| crystal | symmetry | system | theory | remark | result |
|---|---|---|---|---|---|
| As2 Ga2 In5 P5 | R3m | biaxial ε_∥ = -1.5%, (0001) plane | r2SCAN | - | energy difference ΔE with respect to the unstrained lattice 5.243 meV per atom; mean in-plane stress (negative in compression) -2.297 GPa |
| RuAsTe | P21/c | +5.4% shear strain between [100] and [010] | r2SCAN | - | energy difference ΔE with respect to the unstrained lattice 18.90 meV per atom; shearing stress 5.597 GPa |
| Mg1 Se1 | P4₂/mnm | applied [001]–[110] shear of +3.38% | PET-MAD-S 1.6 (machine-learned potential) | - | energy difference ΔE with respect to the unstrained lattice 1.450 meV per atom; shearing stress 0.492 GPa |
| Be2 Se1 Te1 | I4̄2d | biaxial ε_∥ = +1.5%, (100) plane | MACE-MPA-0+D3(BJ) (machine-learned potential) | - | energy difference ΔE with respect to the unstrained lattice 3.147 meV per atom; mean in-plane stress (negative in compression) 1.690 GPa |
| S2 Se4 Sn2 Ti1 | P3̄m1 | biaxial ε_∥ = +1.5%, (0001) plane | r²SCAN+D3(BJ) | - | energy difference ΔE with respect to the unstrained lattice 4.782 meV per atom; mean in-plane stress (negative in compression) 2.079 GPa |
| Cd1 Pb5 S5 Se1 | P3m1 | +1% strain applied along the [0001] axis | MACE-MPA-0 (machine-learned potential) | - | energy difference ΔE with respect to the unstrained lattice 0.324 meV per atom; uniaxial normal stress (compression negative) 0.387 GPa |
| Cd1 Mg1 S4 Zn2 | I4̄2m | under uniaxial strain of +1.5% in the [110] direction, other dimensions fixed | rMS-RPBEl | - | energy difference ΔE with respect to the unstrained lattice 1.736 meV per atom; uniaxial normal stress (compression negative) 1.683 GPa |
| Pd1 S3 Si1 | C2/m | -1.5% strain applied along the [010] axis | rVV10 | - | energy difference ΔE with respect to the unstrained lattice 1.963 meV per atom; uniaxial normal stress (compression negative) -1.960 GPa |
| Rb2I2BrCl | Cm | +3.38% shear strain between [001] and [010] | CHGNet 0.3.0 (machine-learned potential) | doubtful: it relaxed to a cell whose proportions differ from the given one's by over 8% | energy difference ΔE with respect to the unstrained lattice 1.221 meV per atom; shearing stress 0.263 GPa |
| MgAgCl3 | P-31m | +2.4% biaxial strain in the (11-20) plane, other dimensions held | LDA | - | energy difference ΔE with respect to the unstrained lattice 6.788 meV per atom; mean in-plane stress (negative in compression) 2.034 GPa |
| Hf1 K2 O6 Te1 | Fm3̄m | +2.4% strain applied along the [001] axis | PBEsol | - | energy difference ΔE with respect to the unstrained lattice 7.512 meV per atom; uniaxial normal stress (compression negative) 7.505 GPa |
| Ge1 O4 Zr1 | I4₁/a | biaxial ε_∥ = -1.6%, (100) plane | LDA | - | energy difference ΔE with respect to the unstrained lattice 7.014 meV per atom; mean in-plane stress (negative in compression) -6.590 GPa |
| Mg1 Si1 Te4 Tl2 | I4̄2m | -1.5% strain applied along the [100] axis | AM05 | - | energy difference ΔE with respect to the unstrained lattice 0.550 meV per atom; uniaxial normal stress (compression negative) -0.371 GPa |
| coloradoite (HgTe) | - | +1% strain applied along the [111] axis | r2SCAN | - | energy difference ΔE with respect to the unstrained lattice 0.537 meV per atom; uniaxial normal stress (compression negative) 0.508 GPa |
| Cd1 Pb4 S1 Te4 | R3̄m | biaxial ε_∥ = +1.6%, (0001) plane | PBEsol | - | energy difference ΔE with respect to the unstrained lattice 3.088 meV per atom; mean in-plane stress (negative in compression) 1.003 GPa |
| As2 Na1 O7 Y1 | C2 | +1% strain applied along the [100] axis | PBEsol | - | energy difference ΔE with respect to the unstrained lattice 0.361 meV per atom; uniaxial normal stress (compression negative) 0.801 GPa |
| Cd2 Hg2 Mg1 Se5 | I4̄m2 | under uniaxial strain of -3.6% in the [110] direction, other dimensions fixed | MACE-MPA-0 (machine-learned potential) | - | energy difference ΔE with respect to the unstrained lattice 6.051 meV per atom; uniaxial normal stress (compression negative) -1.809 GPa |
| Mg2 S1 Te3 Zn2 | Pmm2 | +2% strain applied along the [100] axis | PBEsol | - | energy difference ΔE with respect to the unstrained lattice 1.725 meV per atom; uniaxial normal stress (compression negative) 0.981 GPa |
| Ag3 Nb1 S2 Se1 Te1 | Cm | biaxial ε_∥ = +2%, (001) plane | vdW-DF3-opt1 | - | energy difference ΔE with respect to the unstrained lattice 4.218 meV per atom; mean in-plane stress (negative in compression) 1.220 GPa |
| O6 Pb3 Sn1 | R3̄ | +2% strain applied along the [112̄0] axis | r²SCAN+rVV10 | - | energy difference ΔE with respect to the unstrained lattice 2.393 meV per atom; uniaxial normal stress (compression negative) 2.772 GPa |
| Al1 As3 Ga3 P1 | Pmm2 | +1.5% biaxial strain in (001), no Poisson relaxation | r²SCAN+D4 | - | energy difference ΔE with respect to the unstrained lattice 5.411 meV per atom; mean in-plane stress (negative in compression) 2.553 GPa |
| kesterite Cu₂ZnSnSe₄ | I4̄ | -1% strain applied along the [001] axis | r²SCAN+D3(BJ) | - | energy difference ΔE with respect to the unstrained lattice 0.318 meV per atom; uniaxial normal stress (compression negative) -0.445 GPa |
| Al3 Bi2 Ga1 P2 | R3m | +1.5% biaxial strain in (0001), no Poisson relaxation | SG4 | - | energy difference ΔE with respect to the unstrained lattice 4.092 meV per atom; mean in-plane stress (negative in compression) 1.710 GPa |
| Ge3 Si1 | P3m1 | biaxial ε_∥ = -2%, (0001) plane | r2SCAN | - | energy difference ΔE with respect to the unstrained lattice 12.17 meV per atom; mean in-plane stress (negative in compression) -4.439 GPa |